| crystal | symmetry | theory | energy of formation [eV per atom] |
|---|---|---|---|
| TiMnRhGe | F-43m | optB88-vdW | -0.56 |
| AuCu4Sc | F-43m | DFT (PBEsol) | -0.33 |